According to the study of doping limits (r2SCAN, against HSE06's band edges), Hf$_{2}$ZrN$_{4}$ (Cmcm, orthorhombic) has an upper limit of the Fermi level under n-type doping, measured down from the CBM of -1.486 eV and a p-type dopability limit above the valence band edge of 0.37 eV.